Simulation summary

polar orthorhombic HfO2 (space group 29) with a cation-site C fraction of 3.12%, zero stress, single Hf31CO64 SQS, homogeneous polarization switching via Pbcm, O ions crossing the cation planes by LDA (remark: not checked against measurements) => energy difference between the reversed and initial states at fixed dopant positions 0.0 meV per formula unit, Psp (half the switching charge along c) 69.9 μC/cm2
unsupported 6-cation-layer (100) slab cleaved from ferroelectric o-ZrO2 (Pca21), polarization along c, NH3 adsorbed on both sides, 2 per side per 26 Å² surface cell by r²SCAN on r²SCAN+rVV10 geometries (remark: not checked against measurements; sensitive to the arrangement of H) => size of the vacuum-level shift from one face to the other 0.00 eV
aqueous reaction HF + H13FSi9 (SMILES F[Si]12[SiH2][SiH]3[SiH2][SiH]([SiH2][SiH]1[SiH2]3)[SiH2]2) → H14F2Si9 (SMILES F[Si]1(F)[SiH2][SiH]2[SiH2][SiH2][SiH2][SiH]([SiH2]2)[SiH2]1), 1 M in pure H2O, no dissociation, no explicit solvent waters by LC-ωPBE-D3(BJ)/SMD//B3LYP-D4 (remark: checked against only a few measurements; the continuum hydrates HF too weakly) => G(products) − G(reactants) at 25 °C -91.4 kJ/mol
magnesium aluminate spinel, Ge_Mg center, Δμi = 0 for all elements, relative to the elemental phases by r²SCAN with HSE06 band edges (remark: not checked against measurements) => formation energy (EF = Eg/2) 4.12 eV, ground-state defect charge for EF − EV = Eg/2 2 e
3C-silicon carbide in F-43m, Be_C center, charge-neutral, N↑ − N↓ = 2 by PBEsol (partly with r²SCAN force constants) + T-matrix and Boltzmann transport (remark: the same calculation in r2SCAN missed its lab check; leaves out scattering by the defect's spin or reorientation; may not be converged in the phonon mesh; from a small supercell, whose images affect the defect strongly) => phonon thermal conductivity at 300 K and a defect density of 1 × 10¹⁷ cm⁻³ 478 W/mK, kL (300 K, defect conc. 1e18 cm⁻³) 444 W/mK, kL (300 K, defect conc. 1e19 cm⁻³) 317 W/mK, lattice thermal conductivity at 300 K for a defect concentration of 1 × 10²⁰ cm⁻³ 140 W/mK
gas-phase ion-pair formation e⁻ + GaMeCl2 → GaMeCl⁺ + Cl⁻ + e⁻ by PBE0-D3(BJ)//ωB97X-D3(BJ) (remark: not checked against measurements) => Eth (thermochemical, 0 K) 7.80 eV
hydroxyl-covered (0001) face of alpha-Al2O3 with 15.3 bridged OH groups/nm², band of the bend of CH bonded to two C and Hf (mixed with the C-C stretch of CH bonded to two C and Hf; the 4th highest in wavenumber of 8 such; 3 modes per cell) at the reacting site after the step O-H* + Hf(MeCp)2Me(OMe) → O-Hf(MeCp)2(OMe)* + CH4, simulation cell of 1.4 nm² by r²SCAN+rVV10 (remark: the product may have lower forms) => contribution of the assigned motion to the band 63 %
Ti(CH3CH(CH2)CH3)F3* → Ti(CH3C(CH2)CH3)F3* + H* on the Al-terminated Al3Ti(110) surface by harmonic transition-state theory on optB88-vdW//rev-vdW-DF2 (remark: the same calculation in rev-vdW-DF2 missed its lab check on barriers; the barrier may be too low, as DFT didn't follow the whole path) => log10(kf/s⁻¹) at 200 °C 8.3, log10(kf/s⁻¹) at 300 °C 9.1, log10(kf/s⁻¹) at 400 °C 9.7, log10 of the backward rate constant in site⁻¹ s⁻¹ at 300 °C and unit coverages 12.8
bare Ru(0001) surface, surface Ru atom (bonded to 9 Ru, and to F of the adsorbate; level with the adsorbate-free surface's top heavy atom) beside reacted SiMe3F (split into C2H6FSi (on Ru) and CH3 (on Ru)), θ = 0.99 nm⁻² by RPBE ΔSCF on r²SCAN+rVV10 geometries (remark: its lab check passed, but had no case like this; other products may be lower) => EB(Ru 3d5/2) (EF = 0, calibrated to one experimental line) 279.79 eV, EB(Ru 3d5/2) − EB(substrate Ru 3d5/2) -0.20 eV
cubic SrTiO3 in Pm-3m, Y on Ti's site by DD-RSH-CAM => shortest Y–O bond length, q = +1 2.07 Å, displacement of Y from the lattice site in charge state +1 0.12 Å, shortest Y–O bond length, q = 0 2.14 Å, displacement of Y from the lattice site in charge state 0 0.07 Å, shortest Y–O bond length, q = -1 2.13 Å, displacement of Y from the lattice site in charge state -1 0.01 Å
an isolated pair of neutral Cu and Ag atoms, lowest electronic state found, relative to the separate atoms by scalar-relativistic PBE0 (remark: not checked against measurements) => pair interaction energy at an interatomic distance of 0.3 Å 8561.2 eV, pair interaction energy at an interatomic distance of 0.35 Å 5748.4 eV, pair interaction energy at an interatomic distance of 0.4 Å 3991.4 eV, pair interaction energy at an interatomic distance of 0.45 Å 2875.5 eV, pair interaction energy at an interatomic distance of 0.5 Å 2081.5 eV, pair interaction energy at an interatomic distance of 0.6 Å 1085.7 eV
reaction TiCl2(NH2)2(g) + e⁻ → TiCl(NH2)2(g) + Cl⁻(g) by CCSD(T)//ωB97X-D3(BJ) (remark: not checked against measurements; some of this molecule's thresholds have a large triples correction) => Eth (thermochemical, 0 K) 0.84 eV
amorphous multicomponent oxide with In, Ga and Zn cations in a mole ratio of 4:2:3, O atom (bonded to 1 In, 1 Ga and 1 Zn; 2.97 Å from the defect) at an O vacancy (charge 0; the missing O was bonded to 1 In and 2 Ga; nearest metals Ga at 1.5 Å, In at 1.7 Å, Ga at 2.9 Å, In at 3.0 Å and Zn at 3.2 Å) by r²SCAN (remark: such values missed their lab check; a learned potential made the glass) => ¹⁷O quadrupolar coupling constant C_Q 4.76 MHz, quadrupolar asymmetry parameter ηQ 0.47
amorphous multicomponent oxide with In, Ga and Zn cations in a mole ratio of 1:1:4, O atom (bonded to 4 Zn; 3.22 Å from the defect) at interstitial H (charge -1; as H on metal; nearest metals Zn at 1.6 Å, Zn at 1.8 Å, In at 2.9 Å, Zn at 3.0 Å and In at 3.3 Å) by LAK on r²SCAN geometries (remark: such values missed their lab check; a learned potential made the glass; usually not the lowest form at this charge) => ¹⁷O quadrupolar coupling constant C_Q 1.25 MHz
amorphous multicomponent oxide with In, Ga and Zn cations in a mole ratio of 2:1:1, O atom (bonded to 1 In, 1 Ga and 1 Zn; 2.93 Å from the defect) at interstitial H (charge -1; as H on metal; nearest metals Ga at 1.7 Å, Ga at 1.7 Å, Ga at 2.8 Å, Ga at 3.1 Å and Zn at 3.3 Å) by LAK on r²SCAN geometries (remark: such values missed their lab check; a learned potential made the glass; usually not the lowest form at this charge) => ¹⁷O quadrupolar coupling constant C_Q 4.70 MHz
tetragonal tungsten disilicide (WSi2) in I4/mmm, (213) slab, axes: 3.2 × 3.2 × 7.9 Å by r²SCAN+rVV10//rev-vdW-DF2 (remark: not checked against measurements) => work function φ 4.38 eV [lab value: WSi2 (I4/mmm): work function 4.7 eV (approximate mid-value of reported values)]
adsorbate-free Si(001)-(2×1) strained biaxially by −3.0% in the surface plane, reaction P (adatom) + Si (top layer) → P (top layer) + Si (adatom) (incorporation of an adatom), surface supercell of 2.22 nm² by RPBE//r²SCAN+rVV10 (remark: not checked against measurements) => incorporation energy ΔE (exothermic negative) -0.43 eV
gaseous ZnFBr, name: bromofluorozinc by ωB97X-D3(BJ) => Zn–F distance 1.747 Å, Zn–Br distance 2.207 Å, Br–Zn–F angle 180 °
bare Rh(111) surface, surface Rh atom (bonded to 9 Rh, and to N of the adsorbate; 0.3 Å above the adsorbate-free surface's top heavy atom; one of 4 alike) beside reacted Ta(NMe2)5 (split into C8H24N4Ta (on Rh) and C2H6N (on Rh)), θ = 1.01 nm⁻² by RPBE ΔSCF on r²SCAN+rVV10 geometries (remark: its lab check passed, but had no case like this; other products may be lower) => EB(Rh 3d5/2) (EF = 0, calibrated to one experimental line) 307.07 eV, EB(Rh 3d5/2) − EB(substrate Rh 3d5/2) -0.15 eV
gaseous MeNO2, name: nitromethane by ωB97M-V//ωB97X-D3(BJ) => energy of the optimised cation relative to the vertically ionised molecule -0.32 eV
the reaction AlH3* → AlH2* + H* on Al-terminated Al3Ta(110) by optB88-vdW//rev-vdW-DF2 (remark: this method puts whole depositions too far uphill) => ΔrE for separately adsorbed species 0.72 eV
interstitial O2 molecule in 3:1:2 amorphous In-Ga-Zn oxide (ratio In:Ga:Zn), in the configuration beside a void that for defect charge 0 is triplet-state O2, one oxygen atom having a 2.59 Å bond to indium and the other no bond to a metal by HSE06 (remark: a learned potential made the glass; not checked against measurements, and a related check on crystals missed; one site in one model) => (0/-2) CTL below the CBM 0.28 eV, (0/-1) CTL below the CBM 0.43 eV, (-1/-2) CTL below the CBM 0.13 eV
bare Mo(110), surface Mo atom (bonded to H and 10 Mo; level with the adsorbate-free surface's top heavy atom; one of 2 alike) beside the adsorbed product of the step Me* → CH2* + H* (earlier: Me is adsorbed alone), coverage 0.89 per nm² by r²SCAN on r²SCAN+rVV10 geometries (remark: the product may have lower forms) => ground-state Bader charge of Mo 0.10 e, final-state Bader charge of Mo, including the core-hole charge -0.34 e
Hf–N bond scission in Hf(OH)3-NHHf(OH)3 (oxidized Hf nitride surface cluster) by aqueous HF in the presence of H3O⁺, microsolvated by 3 additional H2O, c(preassociated etchant) = 1 mol/L, entering ligand first adds to the metal center by ωB97M-V/SMD//B3LYP-D4 (remark: this method missed its lab check; the change with temperature is unreliable; rough, as its top isn't a saddle; the metal has fewer neighbors than in many solids, so may react far more easily than its film; the metal may hold too few waters; ωB97M-V's barriers on metals are below measured ones; forms with a further bridge, which can be much lower, were left out) => activation free energy at 80 °C (largest rise from the reactants or any earlier minimum) 68.9 kJ/mol, base-10 logarithm of the per-bond Eyring rate in s⁻¹ at 80 °C and a pre-associated etchant concentration of 1 mol L⁻¹ 2.7
gaseous IrH(PF3)4⁻, doublet, anion of: hydridotetrakis(trifluorophosphine)iridium by ωB97X-D3(BJ) => Ir–H distance 1.641 Å, minimum Ir–P distance between central atom and ligand 2.185 Å, maximum centre-to-ligand Ir–P distance 2.356 Å, narrowest H–Ir–P angle 85 °, widest H–Ir–P angle 180 °, minimum P-Ir-P angle 93 °
interstitial Cl in amorphous InGaZnO4 (cooling rate of 3 × 10¹² K/s), relative to ½Cl2 with EF at the conduction band minimum, for a site whose q = -1 configuration is chloride, Cl bridging two Zn atoms at 2.29 and 2.46 Å by HSE06 (relaxed in HSE06) (remark: a learned potential made the glass; not checked against measurements; one site in one model) => formation energy of the defect in the -1 charge state -0.99 eV
cubic scandium trialuminide (Al3Sc) in Pm-3m, Ti solute atom at an Sc lattice site, coherent TB on (111), by RPBE on r²SCAN geometries (remark: not checked against measurements; the reference site may not be converged) => ΔE_seg (site adjacent to the fault plane, nearest position, negative = segregation favored) 0.037 eV, minimum segregation energy among sites near the fault, negative if attractive 0.030 eV
amorphous multicomponent oxide with In, Ga and Zn cations in a mole ratio of 2:1:2, O atom (neighbours Ga at 1.85 Å (which has 4 O), Zn at 1.94 Å (4 O), In at 2.31 Å (7 O), In at 2.48 Å (6 O); 2.56 Å from the defect) at interstitial H (charge 0; as H on metal; nearest metals Zn at 1.7 Å, Zn at 2.8 Å, Ga at 2.9 Å, In at 3.2 Å and In at 3.3 Å) by r²SCAN (remark: a learned potential made the glass; the structure isn't a minimum in HSE06; this form is never the stable one in HSE06) => l = 0 component of the spin population in the atom's PAW augmentation sphere 0.004 electrons, p-orbital spin population in the atom's PAW sphere 0.092 electrons
vapor-phase ligand metathesis of MoOCl3 with BH3 giving MoH(O)Cl2 and BH2Cl by PBE0-D3(BJ)//ωB97X-D3(BJ) (remark: not checked against measurements) => molar reaction enthalpy ΔrH at T = 298 K -12.6 kJ/mol
h-boron nitride in P63/mmc, P_B center by G0W0@r²SCAN + r²SCAN+rVV10 relaxation energies (remark: the host's gap may be too narrow; not converged with the cell's size; not checked against measurements) => (+1/0) CTL above the VBM 1.87 eV
amorphous TiO2 film surface with an areal OH density of 4.1/nm², reaction O-[C5H13O2Si]* + MoO2Cl2 → O-MoOCl2(O[C5H13O2Si])* at a full inhibitor layer of trimethoxy(propyl)silane (bound by Si(nPr)(OMe)3 + H* → SiC5H13O2* + CH4O; 2.0 per nm²), less one molecule per cell,, lateral cell area 1.46 nm², under 10 Pa of gas by transition-state theory on HSE06-D3(BJ)//r²SCAN+rVV10 (remark: not checked against measurements; from a constrained structure, not a true saddle; one patch of a glass that a learned potential made; other bonds change too; the product can fall back, so it assumes a further step that takes 1 s; with estimated vibrations) => common logarithm of the net per-site reaction rate in s⁻¹ at 250 °C, competition from other reactions ignored -6.1, common logarithm of the net per-site reaction rate in s⁻¹ at 400 °C, competition from other reactions ignored -7.1, common logarithm of the net per-site reaction rate in s⁻¹ at 550 °C, competition from other reactions ignored -8.3
Cu_4 cluster on Si(111):H with each top-layer Si atom bonded to one H, most favorable adsorption geometry found, cluster unreacted with the surface by r²SCAN+rVV10 (remark: this method missed its lab check; rests on an intact structure that is metastable against reacting with the surface) => ΔE per atom relative to bulk metal 1.58 eV, average binding energy per atom of the supported cluster, free-atom reference (positive = bound) 2.56 eV, splitting energy into 2-atom + 2-atom adsorbed clusters 1.95 eV